Simulation summary

NiSi2 (space group Fm-3m), fluorite-type structure, in tension along [110], other stresses relaxed by DFT (PBEsol) => true tensile stress (at 1% tensile strain) 1.37 GPa, true tensile stress (at 2.5% tensile strain) 3.27 GPa, true tensile stress (at 5% tensile strain) 6.04 GPa, true tensile stress (at 7.5% tensile strain) 8.95 GPa, true tensile stress (at 10% tensile strain) 12.3 GPa, true tensile stress (at 12.5% tensile strain) 15.4 GPa
the reaction CH3OH* → CH3O* + H* on Ru(0001) precovered with 2.5 acac per nm², 1.59 nm² cell, acac: acetylacetonate by optB88-vdW//rev-vdW-DF2 (remark: not checked against measurements) => reaction energy (each species adsorbed separately) -0.53 eV
amorphous phase of In-Ga-Zn-O with 1:3:2 cation stoichiometry, O atom (bonded to 1 In and 2 Ga; to 1 In, 2 Ga and 1 Zn without the defect; 2.08 Å from the defect) at an O vacancy (charge +2; the missing O was bonded to 3 Ga and 1 Zn; nearest metals Ga at 2.1 Å, Ga at 2.3 Å, Ga at 2.3 Å, Zn at 2.4 Å and Ga at 3.0 Å) by LAK on r2SCAN geometries (remark: such values missed their lab check; a learned potential made the glass) => quadrupole coupling C_Q of ¹⁷O 5.13 MHz
Nb4N3 (space group #139), dissolved Fe, chemical potentials bounded by the elemental phases or spontaneous vacancy formation, competing compounds not considered by RPBE on r2SCAN geometries (remark: not checked against measurements) => equilibrium activation energy of diffusion as an interstitial, from its most stable site (Nb-rich) 4.02 eV, equilibrium activation energy of diffusion as an interstitial, from its most stable site (N-rich) 5.40 eV
wurtzite gallium(III) nitride, Li_Ga–Al_Ga pair, charge 0, spin 1, about C1 symmetry, nucleus: N with 3 Ga at 1.95 Å and 1 Li at 2.32 Å, with the most spin, mean of 2 alike by DD-PBE0 on HSE06 geometries => isotropic ¹⁴N hyperfine coupling a 11.8 MHz, axial ¹⁴N hyperfine coupling b (A∥ = a + 2b) 16.7 MHz, quadrupole coupling eQVzz/h of ¹⁴N 3.92 MHz, net spin on the atom (in its Voronoi cell) 0.720 electrons
low-cristobalite SiO2 (101) facet terminated by single silanols at 4.9/nm², C atom (in C7H12HfN; bonded to H, 2 C and Hf; one of 5 alike) of the adsorbed product of the step O-Hf(C5H5)(NMe2)2* + H2 → O-HfH(C5H5)(NMe2)* + HNMe2 (earlier: HfCp(NMe2)3 binds at O-H and loses NMe2 as HNMe2), coverage 0.61 × 10¹⁴ cm⁻² by HSE06 ΔSCF on r2SCAN+rVV10 geometries (remark: not checked against measurements; the product may have lower forms) => core-level C 1s binding-energy shift (relative to C bonded to H, 2 C and Hf in gaseous HfCp(NMe2)3) 0.37 eV
rutile (titania), H_i–Mg_Ti pair, charge 0, spin 1/2, about C1 symmetry, nucleus: Mg with 6 O at 2.02 to 2.09 Å, part of the defect, 2.09 Å from the atom with the most spin by DD-PBE0 on HSE06 geometries (remark: this charge is never the stable one; the isotropic part lacks core polarization) => isotropic ²⁵Mg hyperfine coupling a 1.97 MHz, axial ²⁵Mg hyperfine coupling b (A∥ = a + 2b) -0.27 MHz
polar orthorhombic (Pca21) ZrO2 with In on 6.25% of the cation sites and compensating vacancies on 1.56% of the O sites, (001) epitaxial film, biaxial strain of 0%, alloy modelled by one Zr30In2O63 SQS, spatially uniform switching by oxygen transit through the metal planes, via Pbcm by DFT-LDA (remark: the same calculation in r2SCAN+rVV10 missed its lab check; real films switch at far lower fields) => intrinsic coercive field from the path's steepest slope (forward) 17.4 MV/cm, intrinsic coercive field from the path's steepest slope (backward) 15.2 MV/cm
clean β-Ga2O3(010), ordered monolayer of the alcohol C10H5F17O (R-OH → RO* + H*, R = 1H,1H,2H,2H-perfluorodecyl, H* on a surface anion), molecular coverage 1.46 nm⁻², 1 per periodic cell by rev-vdW-DF2 (remark: this kind of calculation missed its lab check; such changes were mostly too negative; includes a rearrangement of the surface) => change in work function on coating (the step in the vacuum level, with no band bending) 0.07 eV
platinum dialuminide (PtAl2) (space group #225), free-standing 1.67 nm thick (100) film, 11-atomic-layer slab, Al termination on both surfaces, 300 K, current ∥ [011], atomic-sphere projection by r2SCAN meta-GGA => share of the ballistic conductance (layer 1 from the top, Al) 5.5 %, share of the ballistic conductance (layer 2 from the top, Pt) 12.0 %, share of the ballistic conductance (layer 3 from the top, Al) 5.0 %, share of the ballistic conductance (layer 4 from the top, Pt) 13.9 %, share of the ballistic conductance (layer 5 from the top, Al) 5.9 %, share of the ballistic conductance (layer 6 from the top, Pt) 15.4 %
sinoite (disilicon dinitride oxide), P_Si–F_O pair, charge -1, spin 1/2, about C1 symmetry, nucleus: P with 3 N at 1.74 to 2.13 Å and 1 Si at 2.49 Å, part of the defect and with the most spin by r2SCAN on HSE06 geometries (remark: this charge is never the stable one; the isotropic part lacks core polarization) => isotropic ³¹P hyperfine coupling a 308 MHz, axial ³¹P hyperfine coupling b (A∥ = a + 2b) 180 MHz
zirconium(IV) sulfide (ZrS2) (space group #164), 1T polytype, shearing of (0001) planes in the [2-1-10] direction, other stresses allowed to relax by r2SCAN+rVV10 (remark: the indices depend on the axes' setting, which may be turned 180° about c from the usual one) => volume change (at 9.6% shear strain) 1.5 %, volume change (at 10.5% shear strain) 1.7 %, volume change (at 14% shear strain) 2.3 %
HfF4(100) surface, ligand transfer F* + AlH(CH3)2 → H* + AlF(CH3)2, which hands H to a top Hf atom (originally bonded to 6 F), 1.52 nm² slab cell by r2SCAN+rVV10 (remark: not checked against measurements) => adsorption energy before reaction (negative if bound) -1.92 eV, reaction energy (from the separated reactants to the separated products) 0.46 eV, reaction energy (from the separated reactants to the adsorbed products, before desorption) -1.65 eV, desorption energy of the gaseous product 2.11 eV
germanium dangling bond back-bonded to three germanium atoms near the interface of GeO2 with Ge(001), 0.9 Å into the Ge from interface 1, total charge 0, reaction: Ge-Cl + H2O → Ge-OH + HCl by HISS + transition-state theory with a kT/h prefactor (remark: one path at one site in one model; the products have a lower arrangement; not checked against measurements) => log10 of the zero-point-corrected reverse rate per second (at 125 °C) 9.8, log10 of the zero-point-corrected reverse rate per second (at 400 °C) 11.3
bare wurtzite ZnO(10-10) surface, N atom (in C4H12NSi; bonded to 2 C and Si, and to Zn of the surface) of the adsorbed product of the step SiH2(NEt2)2 → SiH2(NEt2)* + NEt2*, coverage 0.75 × 10¹⁴ cm⁻² by HSE06 ΔSCF on r2SCAN+rVV10 geometries (remark: its lab check passed, but had no case like this; the product may have lower forms) => core-level N 1s binding energy (from the vacuum level of the adsorbate-free surface, calibrated to one measured line) 404.72 eV
aqueous-phase reaction [Hg(C2H7NO)(H2O)3]²⁺ + C2H7NO → [Hg(C2H7NO)2]²⁺ + 3 H2O, ligand, in any protonation state: ethanolamine by ωB97M-V/C-PCM//B3LYP-D4 with no outer waters (remark: the same calculation in ωB97M-V/SMD missed its lab check) => log10 of the binding constant at 25 °C 14.7
ZnSe:Na (F-43m, N_Na = 3.4×10²⁰ cm⁻³, 1.56% of Zn sites), non-SOC calculation, ordered array of neutral impurities, host at its undoped r2SCAN lattice constants by LAK on r2SCAN geometries (remark: the same calculation in HSE06 missed its lab check) => rise of the absorption edge (undoped host with as many holes in rigid bands) 0.178 eV, optical effective mass (undoped host with as many holes in rigid bands) 0.702 m_e, unscreened plasma energy (undoped host with as many holes in rigid bands) 0.821 eV
4H-silicon carbide (space group #186), B_Si–Al_Si pair, ground-state configuration in each charge state by DD-r2SCAN (remark: the pair may not be bound; not checked against measurements) => lowest principal value of the elastic dipole (positive if it expands the crystal) (charge -2, Fermi level at the valence band top) -6.2 eV, middle principal value of the elastic dipole (positive if it expands the crystal) (charge -2, Fermi level at the valence band top) -5.3 eV, highest principal value of the elastic dipole (positive if it expands the crystal) (charge -2, Fermi level at the valence band top) 2.5 eV
V on 1L 1T-HfS2 (one adsorbed atom) by HSE06+D3(BJ)//r2SCAN+rVV10 (remark: the same calculation in r2SCAN+rVV10 missed its lab check on metal adatoms; may depend on the cell and k-mesh) => adsorption energy from the free atom (negative if bound) -3.144 eV
reaction Rh(MeCp)* → Rh(cyclo[C(CH2)CHCHCHCH])* + H* on Rh(100) by harmonic transition-state theory on optB88-vdW//rev-vdW-DF2 (remark: the same calculation in rev-vdW-DF2 missed its lab check on barriers; an adsorbate's ring lies on the surface, and has nearly left its metal; the barrier may be too low, as DFT didn't follow the whole path) => log10 of the backward rate constant in s⁻¹ (300 °C, per site at unit coverages) 4.7
gas-phase abstraction Ir(CH3NC(CH3)NCH3)(CO)2 + H → Ir(CH3NC(CH2)NCH3)(CO)2 + H2, Me-amd: N,N'-dimethylacetamidinate by ωB97X-D3(BJ) => Hirshfeld charge on the Ir in the first product 0.07 e, H-H distance (new bond in the second product) 0.76 Å, H-H Mayer bond order (new bond in the second product) 1.00
amorphous Ga-Zn-O with Ga:Zn = 1:5, Zn atom (with a share of the trapped electrons; neighbours O at 2.05, 2.08, 2.18 and 2.42 Å; nearest metal Zn at 2.65 Å; 1.62 Å from the defect) at an O vacancy with one H 2.4 Å away (charge -1; as H on metal; the missing O was bonded to 4 Zn; the metals nearest to the vacant site are Zn at 1.6 Å, Zn at 1.6 Å, Zn at 1.8 Å, Zn at 2.3 Å and Zn at 3.2 Å) by LAK on r2SCAN geometries (remark: such values missed their lab check; a learned potential made the glass; the structure isn't a minimum in HSE06; it may ionize in a larger cell; metals trap two of the electrons, and in HSE06 such forms are almost never as stable as charge +1) => quadrupole coupling C_Q of ⁶⁷Zn 20.0 MHz, field-gradient asymmetry η 0.07
iridium dioxide (IrO2) (space group #136), He_i diffusion, top of the minimum-energy path for diffusion along [001], 4 O and 4 Ir in the coordination shell of He by r2SCAN meta-GGA => vibrational energy ħω of He in the fixed host (lower of two modes across the path) 106 meV, vibrational energy ħω of He in the fixed host (higher of two modes across the path) 106 meV
gaseous RuCl(CO)4, name: tetracarbonylchlororuthenium by G0W0@ωB97X-D3(BJ)//ωB97X-D3(BJ) (remark: not checked against measurements) => binding energy of occupied level 13 (counted from the highest, with levels of like energy grouped) 16.2 eV, binding energy of occupied level 14 (counted from the highest, with levels of like energy grouped) 16.6 eV, binding energy of occupied level 15 (counted from the highest, with levels of like energy grouped) 16.9 eV, binding energy of occupied level 16 (counted from the highest, with levels of like energy grouped) 17.1 eV, binding energy of occupied level 17 (counted from the highest, with levels of like energy grouped) 17.3 eV, binding energy of occupied level 18 (counted from the highest, with levels of like energy grouped) 19.7 eV
Mo(110)/wz-Al0.67Sc0.33N(0001)/Mo(110) heterostructure under short-circuit conditions, 8 cation planes thick, ordered alloy with zigzag chains of the rarer cation, bcc Mo strained to fit the film, single domain, with Ti in place of the metal of the electrode's first plane at its top interface, polarized away from the top interface by PBEsol on r2SCAN+rVV10 geometries (remark: not checked against measurements) => shift of the top interface's electron barrier from the unmodified interface's -0.46 eV
interstitial C at the Σ9 (221)[1-10] symmetric tilt grain boundary in fluorite CoSi2, lowest-energy interstitial site, one solute atom per 1.27 nm² by r2SCAN meta-GGA (remark: not checked against measurements; it's nearly two separate defects in one place) => segregation energy from its most stable form, which pushes one Co off its site into an interstice, in bulk CoSi2 (negative if bound) -0.46 eV
initially bare TiN(100), then modified (N replaced by O: 5.6 per nm²), recoil ejection of TiO2 from the surface, kick along the outward normal to the group TiO2 as a whole with ligands that it shared with its neighbours, which has 3 Ti-N and 8 O-Ti bonds to the surface and whose Ti lies 0.27 Å below the highest atom, 0.71 nm² cell at 0 K, one trajectory after a recoil of 17.42 eV by r2SCAN molecular dynamics => gain in potential energy (at 8.35 fs) 1.75 eV, gain in potential energy (at 17.23 fs) 3.96 eV, gain in potential energy (at 26.5 fs) 6.16 eV, gain in potential energy (at 36.37 fs) 7.53 eV, gain in potential energy (at 50.58 fs) 9.55 eV, gain in potential energy (at 63.08 fs) 10.11 eV
an extra W atom in hydrogenated amorphous silicon carbide (SiC:H) with 42% H, mean over cells' lowest sites by r2SCAN meta-GGA (remark: not checked against measurements; the glass is a bond-switching model; an electronic state is unsure) => transition level above valence band (+1/0) 0.57 eV
diamond-cubic germanium, Ir_Ge, zero net charge, N↑ − N↓ = 1 by HSE06 (partly with r2SCAN force constants) + T-matrix and Boltzmann transport (remark: the same calculation in r2SCAN missed its lab check; leaves out scattering by the defect's spin or reorientation; from a small supercell, whose images affect the defect strongly) => threshold defect concentration (lowering the lattice thermal conductivity at 300 K by 10%) 3.2e+18 cm⁻³, threshold defect concentration (lowering the lattice thermal conductivity at 300 K by 50%) 7.2e+19 cm⁻³
AlSb(110) surface without adsorbates, reaction AsH3(g) → AsH2* + H* (dissociative adsorption; AsH2 goes to the Al atom and H to the Sb atom) at two bonded surface atoms (bare Al and bare Sb), in-plane supercell area 1.61 nm² by HSE06-D3(BJ)//r2SCAN+rVV10 (remark: r2SCAN+rVV10 missed its lab check on barriers; a higher saddle may lie on the way) => activation barrier (from the adsorbed state) 1.10 eV, transition-state energy (relative to the separated reactants) 0.09 eV, reverse barrier 0.61 eV
the reaction MoF5* → MoF4* + F* on Mo(110) precovered with 14.3 Al per nm², 1.12 nm² cell by harmonic transition-state theory on rev-vdW-DF2 (remark: this method missed its lab check on clean surfaces' barriers; may be too fast, as any rise to the separated fragments isn't counted) => log10 of the reaction probability per collision from the gas (300 °C) 0.0
amorphous In-Zn oxide (In:Zn = 1:5), Zn atom (bonded to 4 O; 3.97 Å from the defect) at an O vacancy holding two H (charge 0; as two H on metals; the missing O was bonded to 4 Zn; nearest metals Zn at 1.9 Å, Zn at 1.9 Å, Zn at 2.3 Å, Zn at 2.4 Å and Zn at 3.1 Å) by r2SCAN meta-GGA (remark: not checked against measurements; a learned potential made the glass; with the core hole its sign may differ) => initial-state Zn 1s binding-energy shift (relative to its element's mean in the defect-free film) -0.58 eV, initial-state Zn 1s binding-energy shift (relative to the same atom without the defect) -0.30 eV